Computed values

Zn$_2$SnO$_4$ (P$_{4122}$) doped to 3.1×10²¹ cm⁻³ with W on the Sn sublattice (25% of sites), periodic dopants in the neutral charge state, lattice vectors of the r2SCAN-relaxed undoped host, spin-orbit effects omitted by r2SCAN (remark: the same calculation in HSE06 missed its lab check; dopant states pin the Fermi level, so the carrier count is an estimate) -> electron optical mass parallel to c for the rigid-band host at equal carrier concentration 0.320 m0, m*$_{opt}$ ⊥ c (undoped host, rigid bands, same n) 0.314 m0
reaction SiH$_3$Cl* → SiH$_2$Cl* + H* on Si-terminated TaSi$_2$(10$\bar{1}$2) precovered with 3.9 N(CH$_3$)$_2$ per nm², A = 1.53 nm² by harmonic transition-state theory on optB88-vdW//rev-vdW-DF2 (remark: the same calculation in rev-vdW-DF2 missed its lab check on clean surfaces' barriers; a pose with a barely broken bond is lower; an adsorbed state may be short-lived; the saddle has no imaginary mode on a rigid slab; the layer rearranges into a higher form than its reference, and a lower one may exist) -> log10 k$_f$(200 °C) in s⁻¹ 8.3, log10 k$_f$(300 °C) in s⁻¹ 8.7, log10 k$_f$(400 °C) in s⁻¹ 9.1
Ti_4 on single-layer WS$_2$, most stable cluster geometry obtained, surface reaction not included by rev-vdW-DF2 (remark: the same calculation in r2SCAN+rVV10 missed its lab check; the intact adatom is only metastable) -> cluster binding energy per atom vs. separated adatoms on the surface (positive = bound) 1.48 eV
interstitial O defect in the near-interface region of an amorphous SiO$_2$/monolayer MoS$_2$ stack, 7.8 Å past interface 2 into the amorphous SiO$_2$, for q = 0 bound to 1 O + 1 Si, for q = -2 bound to 2 Si by TASK (remark: one site in one model; shallow levels aren't counted) -> energetically favored charge state with E$_F$ at the top of the valence band of monolayer MoS$_2$ 0.00 e, energetically most favourable defect charge with the Fermi level at the CB edge of a single MoS$_2$ layer -2 e
MoS$_2$, molybdenum recoil atom, 2H, bonded to 6 S, 150 atoms at 0 K, r2SCAN+rVV10 lattice, kick [-1 0.73 0.27 -0.02], 55° off bond, 0.8 Å impact parameter with the Mo atom 3.1 Å ahead, one run after a 42.8 eV kick by PBEsol on r²SCAN geometries (remark: not checked against measurements) -> maximum potential energy along the trajectory relative to the perfect crystal 30.76 eV
reaction Cu(P(CH3)3)(acac)(g) + 2 Al(CH3)3(g) → CuAl(s) + Al(acac)(CH3)2(g) + P(CH3)3(g) + 4 CH3(g), acac: acetylacetonate by ωB97M(2) with measured sublimation enthalpies and rev-vdW-DF2's formation energy of the solid (remark: the same calculation in ωB97M-V missed its lab check) -> enthalpy change of the reaction at 298 K 4.59 eV
clean Si(111) 2×2, adatom/rest-atom reconstructed, C atom (bonded to 3 H and C) of intact adsorbed EtOH, θ = 0.65 nm⁻² by r²SCAN on r²SCAN+rVV10 geometries (remark: the real surface's full reconstruction is left out) -> ground-state q$_{Bader}$(C) -0.07 e, Bader charge of C with the core hole (hole charge included) -1.10 e, extra electrons in the adsorbate's Bader volumes with the core hole relative to the ground state (overestimate of charge transfer) 0.15
orthorhombic antipolar HfO$_2$ (space group No. 61, Pbca) containing lanthanum on 12.5% of its cation sites and charge-balancing oxygen vacancies on 3.12% of its O sites, lattice-matched to the polar phase's (111) plane under 0% biaxial strain, own minimum-energy orientation, cation disorder from a single Hf$_{28}$La$_4$O$_{62}$ SQS by r²SCAN+rVV10 (remark: not checked against measurements) -> relative energy with respect to the ferroelectric Pca2_1 film -3.8 meV per formula unit